Calculated properties

Task: estimate the HSE result for Ru4PtNi in Pm, #6 (Pm-type ordering).
Answer: mean density of states in a window of roughly ±0.4 eV centred on E_F 0.801 states/eV per atom

Task: estimate the LDA result for W3MoGe2Si6 in Pm, #6 (uniaxially strained by +3% along [010], zero transverse strain).
Answer: mean density of states in a window of roughly ±0.4 eV centred on E_F 0.171 states/eV per atom

Task: estimate the vdW-DF result for Mn3IrRhSe8 in Cm, #8 (at 4 GPa) (remark: not the ground state).
Answer: mean density of states in a window of roughly ±0.4 eV centred on E_F 0.599 states/eV per atom, near-E_F spin polarization 4.82 % and largest atomic spin magnetic moment 3.248 μ_B

Task: estimate the vdW-DF-cx result for Ta2MoWSi2C6 in Cm, #8.
Answer: mean density of states in a window of roughly ±0.4 eV centred on E_F 0.423 states/eV per atom

Q: What does r2SCAN+SOC give for Hf2NbVN4 in Cm, #8?
A: The mean density of states in a window of roughly ±0.4 eV centred on E_F is 0.249 states/eV per atom.

Task: estimate the HSE result for Fe13CoIr2 in P4/mmm.
Answer: mean density of states in a window of roughly ±0.4 eV centred on E_F 0.298 states/eV per atom, near-E_F spin polarization -21.39 % and largest atomic spin magnetic moment 3.252 μ_B

Q: What does r2SCAN+SOC give for HfRhP in Pnma, #62 ((001) plane strained biaxially by +3%) (remark: doubtful)?
A: The mean density of states in a window of roughly ±0.4 eV centred on E_F is 0.208 states/eV per atom.

Task: estimate the GGA-PBEsol result for Sn3CoNi12 in P4/mmm.
Answer: mean density of states in a window of roughly ±0.4 eV centred on E_F 0.954 states/eV per atom, near-E_F spin polarization -36.30 % and largest atomic spin magnetic moment 1.889 μ_B

Q: What does r²SCAN give for Ti6RhCu in Pmmm, #47?
A: The mean density of states in a window of roughly ±0.4 eV centred on E_F is 1.085 states/eV per atom and the energy relative to the ordered I4/mmm structure is 11.74 meV atom⁻¹.

Task: estimate the LDA result for manganese mononitride (MnN) in I4/mmm, #139.
Answer: mean density of states in a window of roughly ±0.4 eV centred on E_F 0.777 states/eV per atom, largest atomic spin magnetic moment 2.342 μ_B, magnetocrystalline anisotropy energy (positive for an easy axis) 0.079 meV atom⁻¹, MCA energy density (+ easy axis, − easy plane) 1.573 MJ/m³ and orbital part of the moment on the most strongly magnetic element -0.002 μ_B
When MnN (θ, tetragonally distorted rocksalt, I4/mmm) is measured, the ordered moment is 3.3 μB (for Mn, 298 K, neutron powder diffraction).

Task: estimate the SCAN result for Pt2CoRu5Al8 in I4/mmm, #139.
Answer: mean density of states in a window of roughly ±0.4 eV centred on E_F 0.440 states/eV per atom

Task: estimate the WC result for MoPd2 in Fmmm, #69 (in the CrPd2 lattice).
Answer: mean density of states in a window of roughly ±0.4 eV centred on E_F 0.713 states/eV per atom

Task: estimate the HSE result for IrCo3Ni in Imm2, #44 (+2% biaxial strain parallel to (010), zero out-of-plane strain).
Answer: mean density of states in a window of roughly ±0.4 eV centred on E_F 0.410 states/eV per atom and largest atomic spin magnetic moment 2.212 μ_B

Task: estimate the HSEsol result for MnFe2SiGe in Pmma, #51.
Answer: mean density of states in a window of roughly ±0.4 eV centred on E_F 0.377 states/eV per atom, near-E_F spin polarization -34.62 % and largest atomic spin magnetic moment 3.751 μ_B

Task: estimate the GGA-PBEsol result for Ag2NiGeSe4 in Pmn21, #31.
Answer: mean density of states in a window of roughly ±0.4 eV centred on E_F 0.633 states/eV per atom

Task: estimate the GGA-PBEsol result for Al2BN2As in P3m1, #156.
Answer: mean density of states in a window of roughly ±0.4 eV centred on E_F 0.100 states/eV per atom